Calculated properties

When the (100) surface of Tl4SrMn3F12 (Im-3m) (ending in SrMn3F8 over F, from the bulk band edges) is calculated with HSE06, the ionization energy is 5.12 eV.

When a P interstitial (P_i) in GaP is calculated with r²SCAN with HSE06 band edges, the transition level above valence band (+3/+2) is 0.03 eV, the transition level below conduction band (+3/+2) is 2.24 eV, the transition level above valence band (+2/+1) is 0.09 eV, the transition level below conduction band (+2/+1) is 2.18 eV, the transition level above valence band (+1/0) is 0.66 eV and the transition level below conduction band (+1/0) is 1.61 eV.